Li2PaZrS4 (P2/m); r2SCAN meta-GGA; E_form -1.72 eV per atom
Hg2NiTeO6 (R-3); r2SCAN+U; principal EFG component Vzz at the O site 10.7 ×10²¹ V/m²; oxygen electric field gradient (EFG) asymmetry parameter 0.80; modulus of the oxygen nuclear quadrupole coupling e²Qq/h 6.62 MHz; highest O NQR frequency 1.81 MHz
C15H14Cl2N2O2 (P-1); r2SCAN+rVV10; mean Bader atomic volume of carbon 9.1 Å^3; mean Bader atomic volume of hydrogen 6.4 Å^3; mean Bader atomic volume of oxygen 15.4 Å^3; mean Bader atomic volume of nitrogen 15.1 Å^3; mean Bader atomic volume of chlorine 30.3 Å^3
BeSiAsP (I212121); r2SCAN shifted to the HSE06 gap; long-wavelength refractive index 2.98; electronic part of the relative permittivity (εel) 8.91; 589 nm refractive index 3.23; double refraction at long wavelengths 0.010; Δn at 589 nm 0.013; energy at which direct absorption first reaches 1 per micrometre 2.90 eV